{"compound": "monoclinic HfO2(001) on amorphous SiO2", "system": "Hf atom (bonded to 1 H at 2.06 Å and 7 O at 2.08 to 2.48 Å; bonded to the added H; 4.0 Å into the monoclinic HfO2 from the interface) at interstitial H (charge -1; 4.2 Å into the monoclinic HfO2 from the interface) in a stack", "method": "r2SCAN ΔSCF on HSE06 geometries", "remark": "atoms' shifts narrowly missed their lab check; one small model of the interface; the frozen core made Hf's shifts 21% too large in test molecules", "Hf 4f binding energy shift with respect to the same atom without the defect [eV]": -0.15}